{"formula": "orthorhombic Ga5Pt2Sr", "sg": "No. 71", "xc": "DFT (r2SCAN)", "EFG Vzz (Sr) [×10²¹ V/m²]": 7.10, "asymmetry parameter η of the Sr EFG tensor": 0.22, "size of the Sr NMR quadrupolar coupling CQ [MHz]": 52.4, "highest Sr NQR frequency [MHz]": 8.70}
{"formula": "orthorhombic Cu2GaSrZn", "sg": "No. 44", "xc": "DFT (r2SCAN)", "EFG Vzz (Sr) [×10²¹ V/m²]": -0.70, "asymmetry parameter η of the Sr EFG tensor": 0.65, "size of the Sr NMR quadrupolar coupling CQ [MHz]": 5.13, "highest Sr NQR frequency [MHz]": 0.826, "EFG Vzz (Zn) [×10²¹ V/m²]": 2.78, "asymmetry parameter η of the Zn EFG tensor": 0.11}
{"formula": "orthorhombic Ni5RuV2", "sg": "No. 55", "xc": "DFT (r2SCAN)", "EFG Vzz (V) [×10²¹ V/m²]": -0.44, "asymmetry parameter η of the V EFG tensor": 0.91, "size of the V NMR quadrupolar coupling CQ [MHz]": 0.549, "highest V NQR frequency [MHz]": 0.107, "EFG Vzz (Ru) [×10²¹ V/m²]": -6.73, "asymmetry parameter η of the Ru EFG tensor": 0.15}
{"formula": "rhombohedral AuBr3I4K8", "sg": "No. 166", "xc": "r2SCAN+rVV10", "EFG Vzz (Br) [×10²¹ V/m²]": -1.85, "asymmetry parameter η of the Br EFG tensor": 0.00, "size of the Br NMR quadrupolar coupling CQ [MHz]": 13.8, "highest Br NQR frequency [MHz]": 6.90}
{"formula": "orthorhombic Bi2K8Se", "sg": "No. 71", "xc": "r2SCAN+rVV10", "EFG Vzz (Bi) [×10²¹ V/m²]": -14.9, "asymmetry parameter η of the Bi EFG tensor": 0.18, "size of the Bi NMR quadrupolar coupling CQ [MHz]": 152, "highest Bi NQR frequency [MHz]": 25.2, "EFG Vzz (Se) [×10²¹ V/m²]": 7.24, "asymmetry parameter η of the Se EFG tensor": 0.17}
{"formula": "Zr3NbFe4", "sg": "P4/mmm", "xc": "DFT (r2SCAN)", "EFG Vzz (Nb) [×10²¹ V/m²]": -2.44, "asymmetry parameter η of the Nb EFG tensor": 0.41, "size of the Nb NMR quadrupolar coupling CQ [MHz]": 18.8, "highest Nb NQR frequency [MHz]": 3.10}
{"formula": "WPd8", "sg": "I4/mmm", "xc": "DFT (r2SCAN)", "EFG Vzz (W) [×10²¹ V/m²]": -3.02, "asymmetry parameter η of the W EFG tensor": 0.00}
{"formula": "monoclinic LaP2RbS6", "sg": "No. 14", "xc": "r2SCAN+rVV10", "EFG Vzz (Rb) [×10²¹ V/m²]": 1.91, "asymmetry parameter η of the Rb EFG tensor": 0.23, "size of the Rb NMR quadrupolar coupling CQ [MHz]": 6.18, "highest Rb NQR frequency [MHz]": 3.12, "EFG Vzz (La) [×10²¹ V/m²]": 3.85, "asymmetry parameter η of the La EFG tensor": 0.71}
{"formula": "RbTlZnI4", "sg": "P21/m", "xc": "r2SCAN+rVV10", "EFG Vzz (Zn) [×10²¹ V/m²]": -0.83, "asymmetry parameter η of the Zn EFG tensor": 0.48, "size of the Zn NMR quadrupolar coupling CQ [MHz]": 2.45, "highest Zn NQR frequency [MHz]": 0.706}
{"formula": "tetragonal IrPdV2", "sg": "No. 123", "xc": "DFT (r2SCAN)", "EFG Vzz (V) [×10²¹ V/m²]": 2.95, "asymmetry parameter η of the V EFG tensor": 0.00, "size of the V NMR quadrupolar coupling CQ [MHz]": 3.71, "highest V NQR frequency [MHz]": 0.795, "EFG Vzz (Pd) [×10²¹ V/m²]": 2.37, "asymmetry parameter η of the Pd EFG tensor": 0.00}
{"formula": "orthorhombic BiMg4NSb", "sg": "No. 63", "xc": "DFT (r2SCAN)", "EFG Vzz (Bi) [×10²¹ V/m²]": -8.13, "asymmetry parameter η of the Bi EFG tensor": 0.78, "size of the Bi NMR quadrupolar coupling CQ [MHz]": 83.0, "highest Bi NQR frequency [MHz]": 13.1, "EFG Vzz (Sb) [×10²¹ V/m²]": -3.52, "asymmetry parameter η of the Sb EFG tensor": 0.63}
{"formula": "orthorhombic STeY", "sg": "No. 71", "xc": "r2SCAN+rVV10", "EFG Vzz (Y) [×10²¹ V/m²]": -3.09, "asymmetry parameter η of the Y EFG tensor": 0.17, "EFG Vzz (Te) [×10²¹ V/m²]": 63.9, "asymmetry parameter η of the Te EFG tensor": 0.22, "EFG Vzz (S) [×10²¹ V/m²]": 2.07, "asymmetry parameter η of the S EFG tensor": 0.75}
{"formula": "Li4AgCu3F12", "sg": "Im-3", "xc": "r2SCAN+U", "EFG Vzz (Li) [×10²¹ V/m²]": 0.03, "EFG Vzz (Ag) [×10²¹ V/m²]": 0.00, "EFG Vzz (Cu) [×10²¹ V/m²]": -17.2, "asymmetry parameter η of the Cu EFG tensor": 0.11, "size of the Cu NMR quadrupolar coupling CQ [MHz]": 91.8, "highest Cu NQR frequency [MHz]": 46.0}
{"formula": "tetragonal B2Co5GaY2", "sg": "No. 127", "xc": "DFT (r2SCAN)", "EFG Vzz (Y) [×10²¹ V/m²]": 14.9, "asymmetry parameter η of the Y EFG tensor": 0.51, "EFG Vzz (Ga) [×10²¹ V/m²]": 5.44, "asymmetry parameter η of the Ga EFG tensor": 0.06, "size of the Ga NMR quadrupolar coupling CQ [MHz]": 22.5, "highest Ga NQR frequency [MHz]": 11.3}
{"formula": "orthorhombic AgBr4Na2Rb", "sg": "No. 63", "xc": "r2SCAN+rVV10", "EFG Vzz (Rb) [×10²¹ V/m²]": -0.55, "asymmetry parameter η of the Rb EFG tensor": 0.54, "size of the Rb NMR quadrupolar coupling CQ [MHz]": 1.76, "highest Rb NQR frequency [MHz]": 0.924, "EFG Vzz (Na) [×10²¹ V/m²]": 0.37, "asymmetry parameter η of the Na EFG tensor": 0.33}
{"formula": "tetragonal CsLiS2Zn", "sg": "No. 119", "xc": "DFT (r2SCAN)", "EFG Vzz (Cs) [×10²¹ V/m²]": -4.72, "asymmetry parameter η of the Cs EFG tensor": 0.00, "size of the Cs NMR quadrupolar coupling CQ [MHz]": 0.391, "highest Cs NQR frequency [MHz]": 0.084, "EFG Vzz (Li) [×10²¹ V/m²]": -0.02, "asymmetry parameter η of the Li EFG tensor": 0.00}
{"formula": "rhombohedral Br6HgK2Zn", "sg": "No. 146", "xc": "r2SCAN+rVV10", "EFG Vzz (Zn) [×10²¹ V/m²]": 12.7, "asymmetry parameter η of the Zn EFG tensor": 0.00, "size of the Zn NMR quadrupolar coupling CQ [MHz]": 37.4, "highest Zn NQR frequency [MHz]": 11.2}
{"formula": "Sr2PdZn2", "sg": "C2/m", "xc": "DFT (r2SCAN)", "EFG Vzz (Pd) [×10²¹ V/m²]": -4.67, "asymmetry parameter η of the Pd EFG tensor": 0.52, "size of the Pd NMR quadrupolar coupling CQ [MHz]": 74.5, "highest Pd NQR frequency [MHz]": 21.3}
{"formula": "cubic Lu6Zn23", "sg": "No. 225", "xc": "DFT (r2SCAN)", "EFG Vzz (Lu) [×10²¹ V/m²]": 16.0, "asymmetry parameter η of the Lu EFG tensor": 0.00, "size of the Lu NMR quadrupolar coupling CQ [MHz]": 1353, "highest Lu NQR frequency [MHz]": 290}
{"formula": "monoclinic Ag5Se6Sn", "sg": "No. 12", "xc": "DFT (r2SCAN)", "EFG Vzz (Sn) [×10²¹ V/m²]": 6.69, "asymmetry parameter η of the Sn EFG tensor": 0.05}
{"formula": "monoclinic Ca2F6Zn", "sg": "No. 14", "xc": "DFT (r2SCAN)", "EFG Vzz (Ca) [×10²¹ V/m²]": 2.74, "asymmetry parameter η of the Ca EFG tensor": 0.67, "size of the Ca NMR quadrupolar coupling CQ [MHz]": 2.70, "highest Ca NQR frequency [MHz]": 0.552, "EFG Vzz (Zn) [×10²¹ V/m²]": 2.75, "asymmetry parameter η of the Zn EFG tensor": 0.96}
{"formula": "hexagonal AgAlLa", "sg": "No. 189", "xc": "DFT (r2SCAN)", "EFG Vzz (La) [×10²¹ V/m²]": 7.28, "asymmetry parameter η of the La EFG tensor": 0.54, "size of the La NMR quadrupolar coupling CQ [MHz]": 36.2, "highest La NQR frequency [MHz]": 7.53, "EFG Vzz (Al) [×10²¹ V/m²]": 0.77, "asymmetry parameter η of the Al EFG tensor": 0.27}
{"formula": "SrAlGeF", "sg": "P4/nmm", "xc": "DFT (r2SCAN)", "EFG Vzz (Sr) [×10²¹ V/m²]": 1.61, "asymmetry parameter η of the Sr EFG tensor": 0.00, "size of the Sr NMR quadrupolar coupling CQ [MHz]": 11.9, "highest Sr NQR frequency [MHz]": 1.98, "EFG Vzz (Al) [×10²¹ V/m²]": -0.15, "asymmetry parameter η of the Al EFG tensor": 0.00}
{"formula": "Ra2CdB6O12", "sg": "R-3", "xc": "DFT (r2SCAN)", "EFG Vzz (Ra) [×10²¹ V/m²]": 22.0, "asymmetry parameter η of the Ra EFG tensor": 0.00, "EFG Vzz (Cd) [×10²¹ V/m²]": -4.12, "asymmetry parameter η of the Cd EFG tensor": 0.00, "EFG Vzz (B) [×10²¹ V/m²]": 2.56, "asymmetry parameter η of the B EFG tensor": 0.65}
{"formula": "tetragonal NbTa2Zr", "sg": "No. 123", "xc": "DFT (r2SCAN)", "EFG Vzz (Zr) [×10²¹ V/m²]": -4.79, "asymmetry parameter η of the Zr EFG tensor": 0.00, "size of the Zr NMR quadrupolar coupling CQ [MHz]": 20.4, "highest Zr NQR frequency [MHz]": 6.12, "EFG Vzz (Ta) [×10²¹ V/m²]": 3.69, "asymmetry parameter η of the Ta EFG tensor": 0.00}
{"formula": "orthorhombic PtSiZr", "sg": "No. 62", "xc": "DFT (r2SCAN)", "EFG Vzz (Zr) [×10²¹ V/m²]": -4.05, "asymmetry parameter η of the Zr EFG tensor": 0.06, "size of the Zr NMR quadrupolar coupling CQ [MHz]": 17.2, "highest Zr NQR frequency [MHz]": 5.17, "EFG Vzz (Si) [×10²¹ V/m²]": 1.92, "asymmetry parameter η of the Si EFG tensor": 0.02}
{"formula": "tetragonal BNb4Ni", "sg": "No. 124", "xc": "DFT (r2SCAN)", "EFG Vzz (Nb) [×10²¹ V/m²]": 7.00, "asymmetry parameter η of the Nb EFG tensor": 0.56, "size of the Nb NMR quadrupolar coupling CQ [MHz]": 54.2, "highest Nb NQR frequency [MHz]": 8.79, "EFG Vzz (Ni) [×10²¹ V/m²]": -0.13, "asymmetry parameter η of the Ni EFG tensor": 0.00}
{"formula": "KScGeBr6", "sg": "P-31c", "xc": "r2SCAN+rVV10", "EFG Vzz (Br) [×10²¹ V/m²]": -14.4, "asymmetry parameter η of the Br EFG tensor": 0.45, "size of the Br NMR quadrupolar coupling CQ [MHz]": 108, "highest Br NQR frequency [MHz]": 55.7}
{"formula": "trigonal MoO6SbSr", "sg": "No. 163", "xc": "r2SCAN+U", "EFG Vzz (O) [×10²¹ V/m²]": 5.37, "asymmetry parameter η of the O EFG tensor": 0.69, "size of the O NMR quadrupolar coupling CQ [MHz]": 3.32, "highest O NQR frequency [MHz]": 0.926}
{"formula": "trigonal AgInMo2O8", "sg": "No. 164", "xc": "DFT (r2SCAN)", "EFG Vzz (Ag) [×10²¹ V/m²]": -5.23, "asymmetry parameter η of the Ag EFG tensor": 0.00, "EFG Vzz (In) [×10²¹ V/m²]": -3.09, "asymmetry parameter η of the In EFG tensor": 0.00, "size of the In NMR quadrupolar coupling CQ [MHz]": 57.7, "highest In NQR frequency [MHz]": 9.62}
{"formula": "tetragonal B2FeRu5Y2", "sg": "No. 127", "xc": "DFT (r2SCAN)", "EFG Vzz (Y) [×10²¹ V/m²]": 11.4, "asymmetry parameter η of the Y EFG tensor": 0.46, "EFG Vzz (Fe) [×10²¹ V/m²]": -1.48, "asymmetry parameter η of the Fe EFG tensor": 0.00, "EFG Vzz (B) [×10²¹ V/m²]": 0.11, "asymmetry parameter η of the B EFG tensor": 0.32}
{"formula": "trigonal CrO6PbSb", "sg": "No. 163", "xc": "r2SCAN+U", "EFG Vzz (Sb) [×10²¹ V/m²]": 4.37, "asymmetry parameter η of the Sb EFG tensor": 0.01, "size of the Sb NMR quadrupolar coupling CQ [MHz]": 57.4, "highest Sb NQR frequency [MHz]": 17.2, "EFG Vzz (O) [×10²¹ V/m²]": -11.0, "asymmetry parameter η of the O EFG tensor": 0.73}